1. lone Au adatom on 1.5% biaxially compressed Cu(100): r²SCAN+rVV10 shortest distance to an Cu atom at the most stable adsorption site 2.54 Å, h_ad at the global-minimum site (zero at the clean surface's outermost atom) 1.84 Å, Bader charge at the most stable site -0.39 e, adatom spin moment magnitude (Hirshfeld) at the preferred adsorption site 0.00 μB